Simulation summary

We ran r²SCAN on a neutral V_Pt center (next to 2 Mg, 8 Pt and 2 Sn) in MgPt6Sn (space group P4/mmm) (32-atom simulation cell) and found that its DOS within ~0.4 eV of E_F is 0.587 states/eV per atom.
When a neutral V_Ti center (site 2 of 2) in Ti2Mo2SSe7 (space group P3m1) (36-atom simulation cell) is calculated with LDA (remark: doubtful: the cells may differ in a second way, such as a distortion that only some of them made, so their differences needn't come from the stated change), the DOS within ~0.4 eV of E_F is 0.358 states/eV per atom.
When a Pd_Co center in TaCoAl5 (space group P4/mmm) (1/4 substitution) is calculated with r2SCAN+rVV10, the DOS within ~0.4 eV of E_F is 0.446 states/eV per atom.
When a neutral V_Zn center in Mg4Zn3 (space group P6/mmm) (42-atom simulation cell) is calculated with rev-vdW-DF2, the DOS within ~0.4 eV of E_F is 0.326 states/eV per atom.
When a neutral N_i center in Ti2Ir9Ni (space group P4/mmm) (48-atom simulation cell) is calculated with HSE, the DOS within ~0.4 eV of E_F is 0.601 states/eV per atom.
When a Sb_Nb center (next to 3 C and 3 N) in Nb2MoCN2 (space group P3m1) (1/8 substitution) is calculated with r2SCAN-L, the DOS within ~0.4 eV of E_F is 0.129 states/eV per atom.
When a Bi_Sb center (site 2 of 2) in AuSb4Te7 (space group P-3m1) (1/12 substitution) is calculated with LDA, the DOS within ~0.4 eV of E_F is 0.358 states/eV per atom.
When a neutral Ir_i center in La2Ir4Sn3Ge (space group P-4m2) (30-atom simulation cell) is calculated with GGA-PBEsol, the DOS within ~0.4 eV of E_F is 0.513 states/eV per atom.
When ZrRu35 (space group P-6m2) is calculated with HSE, the DOS within ~0.4 eV of E_F is 0.647 states/eV per atom.
We ran r²SCAN on a Sn_In center in TaNbIn (space group I4mm) (1/9 substitution) and found that its DOS within ~0.4 eV of E_F is 0.693 states/eV per atom.
We ran rVV10 on Nb2MoReSe8 (space group Pmm2) and found that its DOS within ~0.4 eV of E_F is 0.534 states/eV per atom.
We ran LDA on NiPtAl4 (space group P4/mmm) and found that its DOS within ~0.4 eV of E_F is 0.419 states/eV per atom.
When a neutral B_i center in dicobalt germanide (Co2Ge) (space group P4/nmm) (24-atom simulation cell) is calculated with BEEF-vdW, the DOS within ~0.4 eV of E_F is 1.012 states/eV per atom, the spin polarization near the Fermi level is -37.68 %, the total spin moment per cell is 10.69 μ_B and the largest on-site spin moment is 1.282 μ_B.
When an Ag_Au center in YAuSi (space group P31m) (1/9 substitution) is calculated with mBEEF, the DOS within ~0.4 eV of E_F is 0.184 states/eV per atom.
We ran r2SCAN+rVV10 on W substituting for Cr in V3Cr2 (space group I4/mmm) (1 in 10) and found that its DOS within ~0.4 eV of E_F is 1.150 states/eV per atom.
We ran r²SCAN on a neutral H_i center in LaFeAl11 (space group P-1) (26-atom simulation cell) and found that its DOS within ~0.4 eV of E_F is 0.414 states/eV per atom.